According to r²SCAN-D4//ωB97X-D3(BJ), the ligand redistribution WH₃F₃(g) + SiH₄(g) → WH₄F₂(g) + SiH₃F(g) (remark: not checked against measurements) has an activation enthalpy at 298 K (from separated reactants, singlet path) of 35.1 kJ/mol. According to r²SCAN+rVV10, the reaction O-H* + SiMe2Cl2 → O-SiMe2Cl* + HCl (first ligand exchange) on α-cristobalite SiO2(101) with 4.9 single silanols per nm² (1.63 nm² cell) (remark: so low a frequency is only rough) has a lower bound on the transition state's imaginary frequency of 87 cm-1. At the LAK on r²SCAN geometries level, a Zn atom (bonded to 5 O at 2.01 to 2.11 Å) in amorphous phase of In-Ga-Zn-O with 3:2:1 cation stoichiometry (sample 7, generated by quenching, no defect introduced) (remark: such values missed their lab check; a learned potential made the glass) shows a quadrupole coupling C_Q of ⁶⁷Zn of 19.1 MHz. At the r²SCAN-D4//ωB97X-D3(BJ) level, the ligand redistribution Ti(CH₃)Cl₃(g) + Al(C₂H₅)₃(g) → Ti(C₂H₅)Cl₃(g) + Al(C₂H₅)₂(CH₃)(g) (remark: not checked against measurements) shows a reaction enthalpy at 298 K of -14.8 kJ/mol. According to r²SCAN+rVV10, a Cl atom (bonded to Zr of the surface; accepting an H bond from O) of reacted SiMe3Cl (split into C3H9Si (on O) and Cl (on Zr)) on hydroxylated m-ZrO₂(001) at a bridging OH coverage of 7.5 nm⁻² (coverage = 0.93/nm2) (remark: other products may be lower) has a bond length Cl-Zr (to the surface) of 2.58 Å, a hydrogen-bond length from H to its acceptor (accepted from O) of 2.46 Å and a height above the adsorbate-free surface's top heavy atom of 1.2 Å. At the r²SCAN level, interstitial O at the interfaces of SiO₂ on both polar surfaces of GaN (in GaN, 0.1 Å from the Ga-face GaN(0001)/SiO₂ interface (no. 1), bonded to 2 Si for q = 0 and 2 Ga for q = -2) (remark: one site in one model; shallow levels aren't counted; the defect moves or rebonds away from this site) shows a stable charge with the Fermi level at the VBM of GaN of 0.00 e and a stable charge with the Fermi level at the CBM of GaN of -2 e. At the PW6B95-D3(BJ)//ωB97X-D3(BJ) level, the gas-phase protolysis MgCp2 + HCOOH → Mg(HCOO)Cp + CpH shows a reaction enthalpy at 298 K of -59.1 kJ/mol. At the r²SCAN ΔSCF on r²SCAN+rVV10 geometries level, a C atom (in CO; bonded to O, and to 3 Ni of the surface) of reacted Mo(CO)6 (split into C5MoO5 (on Ni) and CO (on Ni)) on bare (111)-oriented nickel surface (coverage = 1.20/nm2) (remark: its lab check passed, but had no case like this; other products may be lower) shows a core-level C 1s binding energy (from the Fermi level, calibrated to one measured line) of 285.23 eV. According to G0W0@ωB97X-D3(BJ)//ωB97X-D3(BJ), gaseous NbO(OMe)3 (name: trimethoxooxoniobium) (remark: not checked against measurements) has a binding energy of occupied level 1 (counted from the highest, with levels of like energy grouped) of 10.6 eV, a binding energy of occupied level 2 (counted from the highest, with levels of like energy grouped) of 10.9 eV, a binding energy of occupied level 3 (counted from the highest, with levels of like energy grouped) of 11.5 eV, a binding energy of occupied level 4 (counted from the highest, with levels of like energy grouped) of 12.2 eV, a binding energy of occupied level 5 (counted from the highest, with levels of like energy grouped) of 12.6 eV and a binding energy of occupied level 6 (counted from the highest, with levels of like energy grouped) of 15.3 eV. At the rev-vdW-DF2 level, the band of the antisymmetric deformation of CH3 bonded to Si (the higher in wavenumber of 2 such; one mode per cell) at the reacting site after the step SiMe3Cl → SiMe3* + Cl* on bare (0001) surface of α-Al₂O₃ (1.4 nm² supercell) (remark: not checked against measurements; other bonds also changed, which the equation doesn't show; the product may have lower forms) shows an infrared intensity (per cell, field normal to the surface) of 1.5 km/mol. At the r²SCAN + harmonic transition-state theory level, a regular Si-O bond adjacent to the Si₄O₅N₂/Si(001) interface (1.4 Å into the amorphous Si4O5N2 from interface 1, total charge 0, reaction: among the atoms of Si-O + HF, a step that breaks F-H and forms Si-F and O-H) (remark: one path at one site in one model; a more direct path may be much lower; only H's modes are counted; no tunnelling; not checked against measurements) shows a kinetic isotope effect on the forward rate, hydrogen over deuterium (at 125 °C) of 3.1, a kinetic isotope effect on the forward rate, hydrogen over deuterium (at 400 °C) of 2.1, a kinetic isotope effect on the reverse rate, hydrogen over deuterium (at 125 °C) of 3.3 and a kinetic isotope effect on the reverse rate, hydrogen over deuterium (at 400 °C) of 2.2. At the ωB97M-V/C-PCM//B3LYP-D4 level, the splitting of the Si–Si bond of the SiGe model cluster SiF₃-Si(SiH₃)₂GeH₃ on reaction with the F⁻ anion under aqueous conditions (3 additional explicit water molecules, 1 M etchant, associative mechanism) (remark: this method missed its lab check) shows a Gibbs energy of the first intermediate relative to the separated reactants (adduct, 25 °C) of -26.7 kJ/mol, a Gibbs energy of the second transition state relative to the separated reactants (Si-O forms, 25 °C) of -12.8 kJ/mol, a Gibbs energy of the second intermediate relative to the separated reactants (adduct, 25 °C) of -17.3 kJ/mol, a Gibbs energy of the third intermediate relative to the separated reactants (with the bond broken and a new group on the center, 25 °C) of -5.4 kJ/mol and a Gibbs energy of the product complex relative to the separated reactants (25 °C) of -121.0 kJ/mol. According to PBEsol ΔSCF on r²SCAN+rVV10 geometries, an F atom (bonded to 3 W of the surface; one of 2 alike) of reacted SF4 (split into S (on W) and 4 × F (on W)) on bare (110)-oriented tungsten surface (coverage = 0.88/nm2) (remark: its lab check passed, but had no case like this; other products may be lower) has a core-level F 1s binding energy (from the Fermi level, calibrated to one measured line) of 685.01 eV. According to RPBE//r²SCAN+rVV10, the reaction N-H* + N-B(NH2)2* → (N)2B(NH2)* + NH3 (condensation; following N-H* + BCl3 → N-BCl2* + HCl and then N-BCl2* + NH3 → N-BCl(NH2)* + HCl and then N-BCl(NH2)* + NH3 → N-B(NH2)2* + HCl; the grafted B is bonded to one NH of the surface) on β-Si₃N₄(0001) surface with 6.0 NH₂/nm² and 6.0 NH/nm² (1.50 nm² surface cell) (remark: not checked against measurements; a higher saddle may lie on the way; the saddle covers only part of the step) has an activation barrier of 1.97 eV and a reverse barrier (from the adsorbed products) of 0.28 eV. According to r²SCAN+rVV10 + transition-state theory with a kT/h prefactor, a regular Si–O bond in the interfacial region of Al₂O₃ on 4H-SiC(0001) (0.0 Å into the amorphous Al2O3 from interface 1, the Si face, (0001), of 4H-SiC against Al2O3, total charge 0, reaction: Si-O + H2 → Si-H + H-O) (remark: one path at one site in one model; not checked against measurements) has a log10 of the zero-point-corrected forward rate per second (at 125 °C) of -17.8, a log10 of the zero-point-corrected forward rate per second (at 400 °C) of -5.0, a log10 of the zero-point-corrected reverse rate per second (at 125 °C) of -0.4 and a log10 of the zero-point-corrected reverse rate per second (at 400 °C) of 5.3. According to r²SCAN molecular dynamics, the recoil ejection of Ga(NH2) from the surface of GaN(10-10), with one NH2 on each top Ga and one H on each top N (kick along the outward normal to the group Ga(NH2) as a whole, which has 3 Ga-N bonds to the surface and whose Ga lies 2.47 Å below the highest atom, 0.99 nm² cell at 0 K, one trajectory after a recoil of 12.65 eV) (remark: may be off, as the trajectory didn't conserve energy well) has a force pulling the Ga(NH2) back (at 10.3 fs) of 4.72 eV/Å, a force pulling the Ga(NH2) back (at 20.8 fs) of 5.64 eV/Å, a force pulling the Ga(NH2) back (at 32.8 fs) of 5.13 eV/Å, a force pulling the Ga(NH2) back (at 47.8 fs) of 3.69 eV/Å, a force pulling the Ga(NH2) back (at 68.8 fs) of 2.98 eV/Å and a force pulling the Ga(NH2) back (at 97.3 fs) of 1.58 eV/Å. At the LAK on r²SCAN geometries level, an O atom (bonded to 3 In; 1.93 Å from the defect) at interstitial H (charge +1; as a hydroxyl; nearest metals Ga at 2.4 Å, In at 2.6 Å, In at 2.7 Å, In at 2.8 Å and In at 3.1 Å) in amorphous In-Ga-O with In:Ga = 3:1 (remark: such values missed their lab check; a learned potential made the glass) shows a quadrupole coupling C_Q of ¹⁷O of 3.56 MHz. According to r²SCAN, an O atom (bonded to 4 In; 2.99 Å from the defect) at an O vacancy holding one H (charge +1; as H on metal; the missing O was bonded to 3 In and 1 Zn; nearest metals In at 2.1 Å, In at 2.2 Å, Zn at 2.2 Å, In at 2.4 Å and Ga at 2.9 Å) in amorphous phase of In-Ga-Zn-O with 3:1:1 cation stoichiometry (remark: such values missed their lab check; a learned potential made the glass) has a quadrupole coupling C_Q of ¹⁷O of 3.66 MHz and a field-gradient asymmetry η of 0.31. At the rev-vdW-DF2 level, the reaction HCOOH* → COOH* + H* on Ru(0001) precovered with 1.3 hfac per nm² (1.59 nm² cell, hfac: hexafluoroacetylacetonate) (remark: not checked against measurements; an adsorbed state may be short-lived) shows a reaction energy (each species adsorbed separately) of -0.51 eV. At the LAK on r²SCAN geometries level, an O atom (bonded to 1 In and 2 Ga at 1.82 to 2.08 Å) in amorphous In-Ga oxide (In:Ga = 1:1) (defect-free, quenched sample 8) (remark: such values missed their lab check; a learned potential made the glass) shows a quadrupole coupling C_Q of ¹⁷O of 4.58 MHz. According to r²SCAN, a Cd–O defect pair (Cd_Ga–O_P) in zinc blende GaP (space group F4̄3m, no. 216) (charge state 0) has a Bader charge of Ga (mean over 3 atoms 2.7 Å from the defect's centre) of 0.98 e, a Bader charge of P (mean over 3 atoms 3.2 Å from the defect's centre) of -0.80 e, a Bader charge of P (mean over 5 atoms 3.9 Å from the defect's centre) of -0.80 e, a Bader charge of Ga (mean over 2 atoms 4.1 Å from the defect's centre) of 0.80 e and a Bader charge of P (mean over 3 atoms 4.6 Å from the defect's centre) of -0.80 e. According to RPBE//rev-vdW-DF2, the reaction HfCp(NH)Cl* → HfCpNCl* + H* on Hf/N-terminated HfN(100) (remark: this method puts whole depositions too far uphill) has a reaction energy (each species adsorbed separately) of 0.32 eV. According to r²SCAN+rVV10, the clean Au(111) surface after uptake of 10.3 F atoms/nm² (surface unit cell of 0.87 nm²) (remark: a rebuilt layer, which a real surface needn't reach; this method missed its lab check on level shifts) has a work function of 6.79 eV and a change in work function from the unmodified surface of 1.51 eV. According to PBEsol ΔSCF on r²SCAN+rVV10 geometries, an F atom (in C4F4; bonded to C; one of 4 alike) of reacted hexafluorobutadiene (split into 2 × F (on Al) and C4F4 (on Al)) on bare Al(111) (coverage 0.91 per nm²) (remark: its lab check passed, but had no case like this; other products may be lower) has a core-level F 1s binding energy (from the Fermi level, calibrated to one measured line) of 685.49 eV.